{"compound": "trigonal zirconium titanium ruthenium nitride ZrTiRuN3", "space_group": "P312, No. 149", "method": "PET-OMat-S (machine-learned potential)", "cell volume per atom [Å³/atom]": 10.7}